DFT results

formula & space group & system & functional & result \\
\hline
tetragonal ordered CdS$_{0.5}$Se$_{0.5}$ & P$\bar{4}$m2, #115 & - & PBEsol & formation energy -0.60 eV/atom \\
trigonal Al$_{3}$NP$_{2}$ & P3m1, #156 & under an applied pressure of 20 GPa & B3PW91 & theoretical smallest direct gap 1.464 eV \\